Simulation summary

[rev-vdW-DF2//r²SCAN+rVV10] LiF(100) facet, ligand transfer F* + BF2Cl → Cl* + BF3, which hands Cl to a top Li atom (originally bonded to 5 F), surface unit cell of 1.18 nm² (remark: not checked against measurements): adsorption energy before reaction (negative if bound) = -0.75 eV, reaction energy (from the separated reactants to the adsorbed products, before desorption) = 0.51 eV, reaction energy (from the separated reactants to the separated products, in the surface's lowest form found) = -0.23 eV
[HISS] β-trisilicon tetranitride, pair made of an oxygen-for-nitrogen substitution and a missing nitrogen atom, N sites with 3 Si ligands, mean bond length 1.73 Å, and 3 Si ligands, mean bond length 1.74 Å, net spin moment 1 μB when the charge is -1 and 0 μB when it is -2 (remark: this method missed its lab check): transition level above valence band (-1/-2) = 4.86 eV, transition level below conduction band (-1/-2) = 1.77 eV
[TASK] Al on In's site with added H near the interface of amorphous Al2O3 on amorphous In3GaZn2O8, 0.1 Å into the amorphous Al2O3 from interface 1 (remark: one site in one model; one charge is only metastable; the glass itself may hold the carrier; includes a wider rearrangement of the stack; the same calculation in HSE06 missed its lab check): transition level above valence band of amorphous In3GaZn2O8 (+2/+1) = -0.93 eV
[DFT (r2SCAN)] F on O's site in amorphous In-Ga-Zn oxide (In:Ga:Zn = 4:1:1) (remark: a learned potential made the glass; not checked against measurements; a lower hop is often missed; one hop doesn't show how mobile it is): standard deviation over sites of the lowest single-hop barrier (charge +1, F moves to another place) = 0.57 eV
[RPBE] PH3 adsorbate on a clean TiC(100) substrate, molecular adsorbate, areal density 0.82 nm⁻² (remark: the same calculation in r2SCAN+rVV10 missed its lab check; at best metastable, as a reacted form is lower in r2SCAN+rVV10): adsorption energy (negative if bound) = -0.20 eV
[RPBE] KTaO3 (Pm-3m), cubic perovskite structure, in tension along [110], other stresses relaxed (remark: not checked against measurements; in r2SCAN an instability sets in before the peak): engineering tensile strain at the peak stress = 35 %
[rev-vdW-DF2] loss of Cl from SiH2Cl2* giving SiH2Cl* + Cl* on Si-terminated MnP-type RhSi(011), axes b < a < c, pre-dosed with 12.6 Si per nm², 1.58 nm² surface supercell (remark: this method missed its lab check on clean surfaces' barriers; the search may have missed a lower arrangement of the layer): activation barrier from the adsorbed reactant = 0.55 eV, energy of the transition state relative to the gas-phase reactant = 0.13 eV
[HSE06 on r²SCAN geometries] amorphous Ga-Zn oxide (Ga:Zn = 1:2), O atom (bonded to 1 Ga and 3 Zn at 1.86 to 2.12 Å), defect-free, quenched sample 3 (remark: such values missed their lab check; a learned potential made the glass): quadrupole coupling C_Q of ¹⁷O = 3.07 MHz
[binary-encounter-Bethe (BEB) theory on G0W0 levels//ωB97X-D3(BJ)] gaseous SiH2(NEtMe), name: (ethylmethylamido)dihydridosilicon (remark: not checked against measurements): total electron-impact ionization cross section at 50 eV = 15.1 Å², total electron-impact ionization cross section at 70 eV = 15.7 Å², total electron-impact ionization cross section at 100 eV = 15.0 Å², total electron-impact ionization cross section at 200 eV = 11.6 Å², total electron-impact ionization cross section at 500 eV = 6.70 Å², total electron-impact ionization cross section at 1000 eV = 4.02 Å²
[DD-PBE0 on r²SCAN geometries] interstitial Ru in amorphous ZrSiO4, q = +3, E_F = E_g/2 above the VBM, average of the lowest-energy sites of all cells (remark: not checked against measurements; a learned potential made the glass): solution energy (against a free Ru atom) = -3.09 eV
[ωB97X-D3(BJ)] the gas-phase oxidative addition Rh(Me-amd)(CO) + CH3CH2I → Rh(Me-amd)(C2H5)I(CO), Me-amd: N,N'-dimethylacetamidinate: reaction entropy at 298 K and 1 bar = -186.0 J/(mol K), zero-point contribution to the reaction enthalpy = 4.6 kJ/mol
[LAK on r²SCAN geometries] amorphous InGaZnO4 cooled from the melt at 3 K/ps, O atom (bonded to 2 In and 2 Zn; to 1 In and 2 Zn without the defect; 2.53 Å from the defect) at an O vacancy with one H 2.2 Å away (charge -1; as H on metal; the missing O was bonded to 1 In, 1 Ga and 2 Zn; the metals nearest to the vacant site are Ga at 1.7 Å, Zn at 1.8 Å, Zn at 2.3 Å, In at 2.4 Å and Zn at 2.9 Å) (remark: such values missed their lab check; a learned potential made the glass; metals trap two of the electrons, and in HSE06 such forms are almost never as stable as charge +1): quadrupole coupling C_Q of ¹⁷O = -3.24 MHz
[rev-vdW-DF2] Si-terminated HfSi(210) slab with SiBr3I adsorbed (bulk axes b < c < a) (remark: this method missed its lab check on binding energies; an adsorbate has partly split; a pose with a barely broken bond is lower; some starts fell apart, so it may be short-lived): harmonic free energy of adsorption at 10 Pa (200 °C) = -1.28 eV, harmonic free energy of adsorption at 10 Pa (300 °C) = -1.03 eV, harmonic free energy of adsorption at 10 Pa (400 °C) = -0.79 eV
[DFT-PBEsol] single Cr adatom on the Al(111) surface (remark: the same calculation in r2SCAN+rVV10 missed its lab check on barriers): hopping diffusion barrier in the easiest direction = 0.021 eV
[hybrid DFT (HSE06)] O vacancy with added F near the interface of SiO2 on the polar faces of 4H-SiC, depth 5.0 Å in a-SiO2 from interface 1, on Si-face 4H-SiC (0001) (remark: one site in one model; this method missed its lab check): transition level above valence band of 4H-SiC (+1/0) = 2.36 eV, transition level above valence band of 4H-SiC (0/-1) = 3.11 eV
[DD-r²SCAN] wurtzite gallium mononitride (P63mc, No. 186), pair made of a calcium-for-gallium substitution and a phosphorus-for-nitrogen substitution, total magnetization (μB): 0 for q = +1, 1 for q = 0, metastable minimum for q = 0: transition level above valence band (+1/0) = 1.23 eV, transition level below conduction band (+1/0) = 2.46 eV